DFT results

According to SevenNet-l3i5 (machine-learned potential), the (11-20) surface of MgZn3O4 (P3m1) (4.9 Å film) has a surface energy of 1.02 J/m2.